Calculated properties

* AlNi2V in P4/mmm, No. 123: hybrid DFT (HSE06) average DOS within approximately ±0.2 eV of the Fermi level 0.622 states/eV per atom, mean Fermi speed 4.209 10⁵ m/s
* alpha-O4Sr2V in I4/mmm, No. 139, ε_biax = -0.75% in the (001) plane: mBEEF total magnetic moment per atom 0.14 μB/atom
* N4Rb2TiW in I-4, No. 82: MACE-MPA-0 (machine-learned potential) (remark: doubtful: the cell is unstable against strain in DFT) arithmetic mean of the Voigt and Reuss shear moduli 9.19 GPa, aggregate Young's modulus Y (VRH) 26.13 GPa, elastic stiffness c11 94.76 GPa, elastic stiffness c12 23.47 GPa, elastic stiffness c13 48.40 GPa, elastic stiffness c33 68.93 GPa
* Cd5MgSe4Te2 in P3m1, No. 156, uniaxial strain ε = -0.8% along [11-20]: DFT (r2SCAN) volume per atom 30.4 Å3/atom
* AsIn8P3Sb4 in C2, No. 5: SOGGA11 (remark: doubtful: it includes the strain energy of another functional's geometry) E_form -0.06 eV per atom
* LiZrCoSi in F-43m: hybrid DFT (HSE06) lowest zone-center optical phonon frequency (negative if imaginary) 228.5 cm⁻¹
* Al3AsSeS2 in Cm: r2SCAN+rVV10 average DOS within approximately ±0.2 eV of the Fermi level 0.385 states/eV per atom
* C4H6 in C2/m, No. 12, under biaxial strain of -2.25% in the (001) plane, other dimensions fixed: DFT (LDA) (remark: doubtful) hole effective mass (harmonic mean over directions) 1.087 mₑ
* FeHf2Si in Pmmn, No. 59: hybrid DFT (HSE06) computed E_gap 0.00 eV
* Hf4O4TeS3 in I4mm: DFT (r2SCAN) CBM effective mass 0.40 mₑ
* B6Nb5 in Cmmm, No. 65: DFT (LDA) average DOS within approximately ±0.4 eV of the Fermi level 0.290 states/eV per atom
* B2 InLa: DFT (r2SCAN) E_form -0.64 eV per atom